Calculated properties

crystal & space group & case & experiment & theory & remark & result \\
\hline
Ni3Cu & R-3m & (11-20)-oriented surface, 6.2 Å film & - & HSE06 & doubtful & work function φ 4.18 eV \\
FePt3 & P4/mmm & - & - & PBEsol+DMFT & - & largest long-lived d-shell local moment in the paramagnetic state 2.913 Bohr magnetons; largest unscreened (instantaneous) d-shell local moment 3.052 Bohr magnetons \\
zirconium(IV) nitride (Zr3N4) & R-3m & P_N defect (3-fold site), 1 in 28 & - & HSE06 & - & ΔE_sub 1.74 eV \\
L12 NbRh3 & - & - & - & LDA & - & average DOS within approximately ±0.4 eV of the Fermi level 0.596 states/eV per atom \\
HfSnS4 & P3m1 & Nb substituting for Hf (site 1 of 2), 1 in 6 & - & vdW-DF-cx & doubtful: it includes the strain energy of another functional's geometry & ΔE_sub 2.28 eV \\
cubic indium germanate & - & Rh_In defect, 1 in 8 & - & mBEEF & - & cell spin magnetic moment 2 Bohr magnetons; largest single-site spin moment (m_max) 1.469 Bohr magnetons \\
Mn2Fe5 & P-1 & (010) surface, 10.6 Å film & - & HSE12s & doubtful: it includes the strain energy of another functional's geometry & E_surf 1.62 J m⁻² \\
D022 vanadium trialuminide & - & Hf_Al defect (site 2 of 2), 1 in 27 & - & HSE06 & - & ΔE_sub 1.52 eV \\
Sr2CdO3 & P-3m1 & (10-10)-oriented surface, 15.4 Å film & - & HSE06 & doubtful: the cells may differ in a second way, such as a distortion that only some of them made, so their differences needn't come from the stated change & E_surf 1.24 J m⁻² \\
Ta5Cu & C2/m & (1 1 0)-oriented surface, 12.8 Å film & - & HSE06 & doubtful: it includes the strain energy of another functional's geometry & E_surf 2.84 J m⁻² \\
Ag2B2S3Se & C2 & Te substituting for S (site 2 of 2), 1 in 12 & - & HSE06 & - & theoretical widest DOS gap near the Fermi level EF 2.483 eV; theoretical energy gap between occupied and unoccupied states 2.483 eV \\
CaLaPt4 & F-43m & V_Pt⁰ defect, 24-atom cell & - & LDA & - & average DOS within approximately ±0.4 eV of the Fermi level 0.597 states/eV per atom \\
pyrite-type tin dioxide & - & Ge_Sn defect, 1 in 16 & undoped SnO2 (P42/mnm): band gap = 3.5 eV (approximate) & HSE06 & - & theoretical widest DOS gap near the Fermi level EF 2.652 eV; theoretical energy gap between occupied and unoccupied states 2.652 eV \\
In8N4P2SbAs & P1 & - & - & PET-MAD-S 1.6 (machine-learned potential) & - & heat of formation 0.03 eV/atom \\
Pt2Cu & R-3m & (0001)-oriented surface, 13.2 Å film & - & r²SCAN & - & work function φ 5.67 eV \\
HfCrAlC & P-6m2 & neutral Al interstitial, 32-atom cell & - & HISS & - & average DOS within approximately ±0.4 eV of the Fermi level 0.222 states/eV per atom; spin polarisation in the vicinity of the Fermi level -0.78 %; largest single-site spin moment (m_max) 2.525 Bohr magnetons \\
MgCd2SSe2 & Imm2 & (1 0 0)-oriented surface, 12.6 Å film & - & LAK & doubtful: it includes the strain energy of another functional's geometry & E_surf 0.49 J m⁻² \\
AgSn5 & Cmmm & (1 0 0)-oriented surface, 10.0 Å film & - & GGA-PBEsol & - & work function φ 4.22 eV \\
GaSeTe & P1 & - & - & HSEsol & - & theoretical band-gap energy 1.42 eV \\
ZrNb4Mn5 & P4/mmm & (1 1 0)-oriented surface, 6.5 Å film & - & MACE-MPA-0 (machine-learned potential) & - & E_surf 1.95 J m⁻² \\
zinc orthotitanate (Zn2TiO4) & P4322 & Ta_Ti defect, 1 in 4 & - & LDA & doubtful: it includes the strain energy of another functional's geometry & ΔE_sub 1.49 eV \\
V5GaGe2 & C2/c & - & - & HSE06 & - & average DOS within approximately ±0.4 eV of the Fermi level 0.549 states/eV per atom \\
Au2Ag & Pnma & - & - & r2SCAN+SOC & - & average DOS within approximately ±0.4 eV of the Fermi level 0.268 states/eV per atom \\
Hf2VZn & P4/mmm & (110) surface, 16.2 Å film & - & HSE06 & doubtful: the result may owe much to the strain of another method's geometry & work function φ 3.88 eV \\
ScAu2AgGa2 & P-3m1 & (11-20) surface, 8.9 Å film & - & GGA-PBEsol & - & E_surf 1.17 J m⁻² \\
RuPdGa2 & P4/mmm & (1 1 0)-oriented surface, 4.3 Å film & - & HSEsol & - & theoretical band-gap energy 0.00 eV \\
L12 YPd3 & - & (1 1 1)-oriented surface, 11.7 Å film & - & r²SCAN & - & average DOS within approximately ±0.2 eV of the Fermi level 0.383 states/eV per atom \\
ordered W0.5Mo0.5S0.5Se1.5 & P21/m & 2D form, 2 layers & - & HSE06+D3 & - & cleavage energy Ecl 0.38 J m⁻² \\
InGa4AlSb6 & Pm & Sn_Al defect, 1 in 4 & - & HSE06 & doubtful: it includes the strain energy of another functional's geometry & ΔE_sub 1.09 eV \\
PbCdOCl2 & P21/c & Cd_Pb⁰ defect, 40-atom cell, from the pure elements & - & r²SCAN & - & energy of formation 1.17 eV \\
TaNb5AsP5 & P1 & As_Ta⁰ defect, 48-atom cell & - & HSE06 & - & theoretical energy gap between occupied and unoccupied states 0.000 eV \\
ordered Ba0.5Sr0.25Ca0.25Se0.25S0.75 & Pm & - & - & HSE06 & - & mean interatomic distance between selenium and its 6 nearest neighbouring atoms 3.138 Å; mean interatomic distance between sulfur and its 6 nearest neighbouring atoms 3.091 Å \\